First-principles data

DFT-PBEsol gives BaCaAu₂As₂ (112̄0) in P3̄m1 (11.1 Å slab) a mean nearest-neighbor separation of 2.748 angstrom, a distance between the top and bottom atomic planes of the slab of 9.182 angstrom and a minimum nearest-neighbour distance of 2.520 angstrom.
DFT-HSE06 predicts that MnP-type vanadium monosulfide (010) (4.7 Å slab) (remark: doubtful) has an ionization potential (IP) of 4.18 eV.
LAK gives Mg₃SeTe₂ (010) in Cc (20.0 Å slab) (remark: doubtful: it includes the strain energy of another functional's geometry) a γ_surf of 0.47 J/m².
DFT-r2SCAN predicts that AuCu in R3̄m has an a of 2.848 angstrom, a c lattice constant of 12.68 angstrom, a ρ_calc of 14.57 g/cm^3, a mean nearest-neighbor separation of 2.678 angstrom and a minimum nearest-neighbour distance of 2.678 angstrom. Experiment gives AuCu (tetra-auricupride, P4/mmm) a density of 15.03 g/cm³.
DFT-PBEsol gives Sb_Te (site 2 of 3) in Zn₂STe in Cm (1 out of 9) an energy of substitution of 1.21 eV.
r2SCAN+rVV10 predicts that ScPt₂Zn (100) in I4̄m2 (7.6 Å slab) has a N(E) within ~0.2 eV of EF of 0.516 states/eV per atom.
DFT-HSE06 predicts that Be₃Zn₃SiGe₅As₁₂ in C2 has a calculated band gap of 1.40 eV.
DFT-r2SCAN predicts that a neutral Zr vacancy (next to 3 N) in Zr4Sn2CN in P-3m1 (32-atom cell) has a N(E) within ~0.4 eV of EF of 0.391 states/eV per atom.
MACE-MPA-0 (machine-learned potential) predicts that Mn_Fe⁰ (site 2 of 5) in MnFe₈Pt₂Pd in Pm (24-atom supercell, referenced to the pure elements) (remark: not the ground state) has a defect formation enthalpy ΔHf of 0.00 eV.
r2SCAN+rVV10 predicts that the (010) surface of V5Mn6Ge in Cmmm (18.1 Å film) (remark: doubtful) has an E_vac − EF of 4.74 eV.
r2SCAN+D3(BJ)-ATM+SOC gives InS in R-3m an electron effective mass m* of 0.18 m₀. When InS (orthorhombic, Pnnm) is measured, the electron mass is 0.4 m_e.
DFT-r2SCAN gives Nb_Ta in tantalum monoboride in Cmcm (7.14% Nb substitution) a N(E) within ~0.4 eV of EF of 0.201 states/eV per atom.